{"formula": "bare W(110) surface", "case": "reaction N2H4 → NH2* + NH2* (dissociative adsorption), periodic surface cell, 1.13 nm²", "xc": "r²SCAN+rVV10", "Bader charge of the reacting W atom at the transition state [e]": -0.11}